Simulation summary

r²SCAN run on Ti2CuGa3 (Fmmm) finished: wavelength of the dip in R(λ) = 510 nm, reflectance R(λ_dip) = 42 %
r²SCAN run on TiMoCr4 (F-43m) finished: wavelength of the dip in R(λ) = 420 nm, reflectance R(λ_dip) = 58 %
r²SCAN run on Mg2PdSi (R3m) finished: wavelength of the dip in R(λ) = 400 nm, reflectance R(λ_dip) = 40 %
r²SCAN run on LaMg3Sn2 (C2/m) finished: wavelength of the dip in R(λ) = 670 nm, reflectance R(λ_dip) = 53 %
r²SCAN run on LuNi4Sn (F-43m) finished: wavelength of the dip in R(λ) = 400 nm, reflectance R(λ_dip) = 44 %
r²SCAN run on LaAgAuSn (F-43m) finished: wavelength of the dip in R(λ) = 390 nm, reflectance R(λ_dip) = 39 %
r²SCAN run on TaZnGaAl (I-4m2) finished: wavelength of the dip in R(λ) = 740 nm, reflectance R(λ_dip) = 40 %
r²SCAN run on MgRh2Cu (P4/mmm) finished: wavelength of the dip in R(λ) = 540 nm, reflectance R(λ_dip) = 55 %
r²SCAN run on Ba4Ir3O10 (P21/c) finished: wavelength of the dip in R(λ) = 660 nm, reflectance R(λ_dip) = 7 %
r²SCAN run on ScZr2Ni3 (P4/mmm) finished: wavelength of the dip in R(λ) = 480 nm, reflectance R(λ_dip) = 40 %
r²SCAN run on ScMgZr2 (P4mm) finished: wavelength of the dip in R(λ) = 480 nm, reflectance R(λ_dip) = 51 %
r2SCAN+rVV10 run on Cs2Gd2Bi2S (I4/mmm) finished: wavelength of the dip in R(λ) = 400 nm, reflectance R(λ_dip) = 30 %
r²SCAN run on Sc4RuCu2 (R-3m) finished: wavelength of the dip in R(λ) = 560 nm, reflectance R(λ_dip) = 43 %
r²SCAN run on Ca3InGa2 (P4/mmm) finished: wavelength of the dip in R(λ) = 480 nm, reflectance R(λ_dip) = 46 %
r²SCAN run on Zr3Pd4In2 (P-3m1) finished: wavelength of the dip in R(λ) = 470 nm, reflectance R(λ_dip) = 41 %
r²SCAN run on Ru2Rh6Pt (C2/m) finished: wavelength of the dip in R(λ) = 390 nm, reflectance R(λ_dip) = 75 %